{"compound": "non-crystalline InGaZnO₄", "system": "O atom (bonded to 1 In, 1 Ga and 1 Zn; 2.55 Å from the defect) at interstitial H (charge -1; as H on metal; nearest metals Zn at 1.6 Å, Ga at 1.9 Å, Zn at 2.7 Å, Zn at 3.0 Å and Zn at 3.6 Å)", "method": "r2SCAN", "remark": "such values missed their lab check; a learned potential made the glass; usually not the lowest form at this charge", "¹⁷O C_Q [MHz]": 4.50, "η (EFG)": 0.35}